| Crystal | Space group | System | experiment | Method | Calculated electronic band gap [eV] |
|---|---|---|---|---|---|
| NaLiAu2F8 | C2/m | - | - | PBE0 | 5.02 |
| ordered Ga₀.₇₅Al₀.₂₅P₀.₂₅As₀.₇₅ | No. 38 | +1.5% biaxial strain in the (001) plane | - | DD-PBE0 | 1.27 |
| CsSnSb | No. 156 | - | - | PBEsol+D3 | 0.33 |
| In₂Si₂S₃O₃ | No. 1 | +1% uniaxial strain along [001] | - | DFT-LDA | 1.55 |
| Cd₂PtAg | No. 47 | - | - | HISS | 0.00 |
| LiYRhBi | F-43m | - | - | r2SCAN50 | 2.10 |
| AuGeAs2 | C2/m | -0.75% biaxial strain in the (010) plane | - | HSE06 hybrid DFT | 0.00 |
| HfO₂ | No. 137 | +2.4% biaxial strain in the (100) plane, other dimensions held | unstrained HfO2 (phase not stated): band gap 5.68 eV (approximate value) | WC | 4.56 |
| SrIrGe2 | R-3m | +2.25% biaxial strain in the (0001) plane | - | HSE06 hybrid DFT | 0.00 |
| ordered In₀.₇₅Ga₀.₂₅Se | No. 160 | -0.8% uniaxial strain along [11-20] | - | rVV10 | 0.00 |
| Mg2HfO4 | Fd-3m | at 12 GPa | - | HSE06 hybrid DFT | 6.42 |
| NbP₂ | No. 12 | +2.4% uniaxial strain along [010] | - | HSE06 hybrid DFT | 0.00 |
| Cs₄Au₂HCl | No. 10 | - | - | DFT-LDA | 1.95 |
| GeSe₂ | No. 166 | on the lattice of PtSe2 | unstrained GeSe2 (amorphous): optical gap 2.1 eV (298 K) | r2SCAN+rVV10 | 0.00 |
| Ba2SrIn | P4/mmm | - | - | HISS+SOC | 0.00 |
| BaAs₂P | No. 12 | - | - | revTPSS | 0.42 |
| ordered Cd₀.₂₅Zn₀.₇₅WO₄ | No. 3 | +1% biaxial strain in the (100) plane | - | HSE06 hybrid DFT | 4.37 |
| Ga2AlP2Sb | I-4m2 | at 1.5 GPa | - | HSEsol | 1.25 |
| InNbCu4 | F-43m | - | - | HSE06 hybrid DFT | 0.00 |
| C15 NbCr₂ | No. 227 | - | - | MS-B86bl | 0.00 |
| Cd2STe | P-4m2 | +3.6% uniaxial strain along [100] | - | DFT-LDA | 0.34 |
| MgTi₃N | No. 221 | - | - | HISS+SOC | 0.00 |
| TlCdRhI₆ | No. 149 | - | - | revPBE0 | 2.88 |
| Zr₂VAl₃ | No. 166 | +2.4% uniaxial strain along [0001], other dimensions held | - | HSE06 hybrid DFT | 0.00 |
| Li₂GeMoN₄ | No. 82 | -1% biaxial strain in the (001) plane | - | PBEsol+DMFT | 2.40 |
| A15 Mo3Sn | Pm-3n | - | - | HSE06 hybrid DFT | 0.00 |
| Rb₂PdH₂ | No. 139 | - | - | DFT (PBEsol) | 1.05 |
| TiZn₂Sb | No. 123 | - | - | HISS | 0.00 |
| Cs₄AuCl₃ | No. 221 | - | - | r2SCAN meta-GGA | 3.35 |
| SrCdOSe | No. 186 | on the lattice of BaCdOSe | - | MS1 | 1.71 |
| YScZnAg | No. 216 | - | - | HSE06 hybrid DFT | 0.00 |
| ordered Mo₀.₃₇₅W₀.₆₂₅ | No. 5 | - | - | DFT (PBEsol) | 0.00 |